Calculated properties

Crystal	Symmetry	Case	Theory	Remark	low-field ordinary Hall constant at 295 K, averaged over field directions (positive if hole-like) [×10⁻¹⁰ m³/C]
Pt13In9	C2/m	r2SCAN structure, axes b < c < a	LAK + Boltzmann transport with a constant relaxation time	the same calculation in r2SCAN missed its lab check on Hall coefficients for a constant mean free path; the mean Hall coefficient's sign depends on the scattering that is assumed	0.480